{"formula": "hexagonal YTiBSe", "sg": "P63mc, hexagonal", "xc": "DFT (PBE)", "V/N [A^3/atom]": 17.9}
{"formula": "monoclinic Na3Li5Fe4O12", "sg": "C2, monoclinic", "xc": "r²SCAN+U", "V/N [A^3/atom]": 9.3}